Calculated properties

| crystal | system | theory | remark | result |
|---|---|---|---|---|
| free-standing HfO2 slab (parent phase: tetragonal P42/nmc, orientation: (101), cation layers: 5) | reference cell for hkl: 3.6 × 3.6 × 5.2 Å, adsorbate loading per face: 3 HCl per 45 Å² | r2SCAN on r2SCAN+rVV10 geometries | not checked against measurements; it may have no barrier to the lower form; some molecules are loosely bound and turn easily; sensitive to the arrangement of H; only metastable | magnitude of the vacuum-level offset between the two faces 0.00 eV |
| a free-standing (001) film of 6 cation layers cut from antipolar orthorhombic (Pbca) ZrO2 | indexed on a 10.1 × 5.3 × 5.1 Å cell, with 2 H2O taken up on each face per 53 Å² cell | r2SCAN+rVV10 | not checked against measurements; sensitive to the arrangement of H | magnitude of the vacuum-level offset between the two faces 0.00 eV; ΔIP vs. bare film (bulk VBM reference, mean of both surfaces) -0.76 eV |